First-principles data

PBE gives UHfTc₂ [Fm3̄m, no. 225] a volume of 18.4 Å³ per atom.
r²SCAN predicts that Cu3MnO5 [P-1] has a largest atomic moment of 2.65 μB, a magnetisation of 0.00 T, a size of the spin polarisation at Fermi level of 100 % and a lead of parallel spins over the best other order of -34 meV per magnetic atom.
r²SCAN gives CaIrIn₂ [Cmcm, no. 63] a magnetic moment of 0.00 μB per atom.
PBE predicts that BeSO₄ (anhydrous beryllium sulfate) [C222₁, no. 20] has a magnetic moment of 0.00 μB per atom.
r²SCAN gives SrPd₃B [Pm3̄m, no. 221] (no spin) a formation energy of -0.46 eV per atom.
PBE gives K₃Eu₂TaO₆ [C2/m, no. 12] a formation energy of -2.30 eV per atom.
HSE06 gives CsK₂Lu₃O₆ [C2/m, no. 12] a calculated band gap of 5.02 eV.
r²SCAN+rVV10 predicts that RbMn3CrO8 [R3m] has a shear modulus of 32 GPa and a Young's modulus of 82 GPa.
HSE06 predicts that Cs2GeBr4 [I4/mmm] has a calculated band gap of 1.79 eV.
HSE06 gives CsPdF3 [R-3m] a volume of 18.4 Å³ per atom.
PBE gives CrHf₂O₆ [P4₂/mnm, no. 136] a magnetic moment of 0.22 μB per atom.
r²SCAN+U predicts that Ag₃Co₂F₇ [P1, no. 1] has a magnetic moment of 0.00 μB per atom.
r²SCAN predicts that Mn₂AsF [P6̄m2, no. 187] has a volume of 16.7 Å³ per atom.
r²SCAN predicts that CsSnI₂Cl [Cm, no. 8] has a magnetic moment of 0.00 μB per atom.
r²SCAN+rVV10 gives LuHgF₃ [Pm3̄m, no. 221] a density of 8.72 g/cm³, an energy above competing phases of 234 meV/atom and a cohesive energy of 4.93 eV/atom.
r²SCAN+U predicts that ZnNi₅O₈ [P1, no. 1] has a magnetic moment of 0.14 μB per atom.